First-principles data

clean AlN(10-10) slab, F atom (bonded to Al of the surface) of reacted BF3 (split into BF2 (on Al and N) and F (on Al)), coverage = 1.08/nm2 by r2SCAN+rVV10 (remark: other products may be lower) → interatomic distance of the F-Al bond (adsorbate to substrate) 1.66 Å, height h above the top non-H atom of the adsorbate-free slab 1.7 Å